First-principles data

* ordered PtCoSi0.75Ge0.25 [Pm, monoclinic]: N12 (remark: doubtful: it includes the strain energy of another functional's geometry) ΔHf -0.58 eV atom⁻¹
* BeHgZn2Se4 [R3m, rhombohedral]: PET-OMAD-S (machine-learned potential) ΔHf -0.53 eV atom⁻¹
* Co4Zn3Sn [I4/mmm, tetragonal]: SCAN+rVV10 ΔHf 0.09 eV atom⁻¹
* La2YSnSb [Pmc21, orthorhombic]: r2SCAN meta-GGA ΔHf -1.07 eV atom⁻¹
* PbCd2SnSe4 [C2, monoclinic]: r2SCAN-L (remark: doubtful: it includes the strain energy of another functional's geometry) ΔHf -0.57 eV atom⁻¹
* HfSn3S8 [P3m1, trigonal]: DFT-LDA (remark: doubtful: it includes the strain energy of another functional's geometry) ΔHf -0.81 eV atom⁻¹
* Ba2CoAuN [P4/mmm, tetragonal]: MACE-MPA-0 (machine-learned potential) ΔHf -0.47 eV atom⁻¹
* Sb2CuTe4 [P3m1, trigonal]: rev-vdW-DF2 ΔHf 0.05 eV atom⁻¹
* MgLi2SiS4 [Ama2, orthorhombic]: vdW-DF3-opt1 (remark: doubtful: it includes the strain energy of another functional's geometry) ΔHf -1.11 eV atom⁻¹
* C12H10Cl2HgN2O4 [P-1]: DFT-LDA (remark: doubtful: it includes the strain energy of another functional's geometry) ΔHf -0.44 eV atom⁻¹
* BeZnSi2As4 [P1, triclinic]: DFT (PBEsol) ΔHf -0.18 eV atom⁻¹
* SnSTe [P3m1, trigonal]: SCAN+rVV10 ΔHf -0.18 eV atom⁻¹
* CuIn3 [Pm-3m]: DFT-LDA ΔHf 0.19 eV atom⁻¹
* LiGe2P3 [Imm2, orthorhombic]: HSE06 hybrid DFT ΔHf -0.21 eV atom⁻¹
* Pd5Cu4 [I4/mmm, tetragonal]: DFT (PBEsol) ΔHf -0.07 eV atom⁻¹
* CBrN [I4mm, tetragonal]: rVV10 ΔHf 0.33 eV atom⁻¹ [observed: CBrN (Pmmn): formation enthalpy 33.58 kcal/mol (298 K)]
* C26H12S8 [P-1]: PET-MAD-S 1.6+D3(BJ) (machine-learned potential) ΔHf 0.09 eV atom⁻¹
* ErHf2Ga4 [I4/mmm]: DFT (PBEsol) (remark: doubtful) ΔHf -0.52 eV atom⁻¹
* Hf2SiNi4Ge4 [Immm]: HSE06 hybrid DFT ΔHf -0.40 eV atom⁻¹
* YSeF [C2/m]: r2SCAN meta-GGA (remark: doubtful: it includes the strain energy of another functional's geometry) ΔHf -3.16 eV atom⁻¹
* scandium niobate [P-4m2, tetragonal]: HSE06 hybrid DFT ΔHf -3.13 eV atom⁻¹
* TiSnSSe3 [Cm, monoclinic]: rev-vdW-DF2 ΔHf -0.74 eV atom⁻¹
* ordered In0.875Ga0.125Te0.375Se0.625 [P3m1, trigonal]: MACE-MPA-0+D3(BJ) (machine-learned potential) ΔHf -0.41 eV atom⁻¹
* InSnBi [I4mm, tetragonal]: RPA@r2SCAN (remark: doubtful: it includes the strain energy of another functional's geometry) ΔHf 0.10 eV atom⁻¹
* Sc5BiSiSe3S2 [Cm, monoclinic]: TM (remark: doubtful: it includes the strain energy of another functional's geometry) ΔHf -1.37 eV atom⁻¹
* Ag2PdAu9 [C2/m]: DFT (PBEsol) ΔHf -0.06 eV atom⁻¹
* InGa6P7 [R3, rhombohedral]: DFT-LDA (remark: doubtful: it includes the strain energy of another functional's geometry) ΔHf -0.36 eV atom⁻¹
* beta-molybdenum diboride [R-3m, rhombohedral]: DFT-LDA (remark: doubtful: it includes the strain energy of another functional's geometry) ΔHf -0.48 eV atom⁻¹ [observed: MoB2 (phase not stated): formation enthalpy -23 kcal/mol (298 K)]
* FeCo2PdNi4 [P-4m2]: r2SCAN meta-GGA ΔHf -0.03 eV atom⁻¹
* Pd2Co13 [P-1, triclinic]: r2SCAN meta-GGA ΔHf 0.02 eV atom⁻¹
* MnCrP2 [P63/mmc]: WC (remark: doubtful: it includes the strain energy of another functional's geometry) ΔHf -0.55 eV atom⁻¹
* Zn4AlGaO7 [P63/mmc, hexagonal]: DFT-LDA (remark: doubtful: it includes the strain energy of another functional's geometry) ΔHf -2.03 eV atom⁻¹